Calculated properties

Task: estimate the CCSD(T)//ωB97X-D3(BJ) result for the gas-phase dissociation TeCl(OiPr) → Te(OiPr) + Cl (remark: not checked against measurements).
Answer: bond dissociation energy D_0 2.72 eV

Task: estimate the PBE0-D3(BJ)//ωB97X-D3(BJ) result for the gas-phase dissociation SnCl(NH2)2 → SnCl(NH2) + NH2 (remark: not checked against measurements).
Answer: bond dissociation energy D_0 1.21 eV

Q: What does r2SCAN-D4//ωB97X-D3(BJ) give for the gas-phase dissociation InMe(OSiH3) → In(OSiH3) + CH3 (remark: not checked against measurements)?
A: The bond dissociation energy D_0 is 0.53 eV.

Task: estimate the ωB97M-V//ωB97X-D3(BJ) result for the unimolecular decomposition of LuF2(g) to LuF(g) and F(g) (remark: not checked against measurements).
Answer: bond dissociation energy D_0 5.64 eV

Task: estimate the PBE0-D3(BJ)//ωB97X-D3(BJ) result for the gas-phase dissociation InH2Et → InHEt + H (remark: not checked against measurements).
Answer: bond dissociation energy D_0 2.87 eV

Task: estimate the ωB97M-V//ωB97X-D3(BJ) result for the gas-phase dissociation RuF(CO)3 → RuF(CO)2 + CO (remark: not checked against measurements).
Answer: bond dissociation energy D_0 1.05 eV

Task: estimate the ωB97M-V//ωB97X-D3(BJ) result for the gas-phase dissociation GaCp → Ga + Cp (remark: not checked against measurements).
Answer: bond dissociation energy D_0 3.60 eV

Task: estimate the B2GP-PLYP-D3(BJ)//ωB97X-D3(BJ) result for the gas-phase dissociation InMe(iBu) → InMe + iBu (remark: not checked against measurements).
Answer: bond dissociation energy D_0 0.92 eV

Task: estimate the PBE0-D3(BJ)//ωB97X-D3(BJ) result for the unimolecular decomposition of SnClBr3(g) to SnClBr2(g) and Br(g) (remark: not checked against measurements).
Answer: bond dissociation energy D_0 2.93 eV

Q: What does B2GP-PLYP-D3(BJ)//ωB97X-D3(BJ) give for the gas-phase dissociation AlCl3(NMe3) → AlCl3 + NMe3 (remark: not checked against measurements)?
A: The bond dissociation energy D_0 is 1.94 eV.

Task: estimate the PBE0-D3(BJ)//ωB97X-D3(BJ) result for the gas-phase dissociation Mo(EtCp)(CO)2(NO) → Mo(CO)2(NO) + EtCp (remark: not checked against measurements; the double hybrid and the other functionals disagree).
Answer: bond dissociation energy D_0 4.94 eV

Task: estimate the B2GP-PLYP-D3(BJ)//ωB97X-D3(BJ) result for the gas-phase dissociation Nb(OEt) → Nb + OEt (remark: not checked against measurements; a structure keeps a stray imaginary mode).
Answer: bond dissociation energy D_0 4.33 eV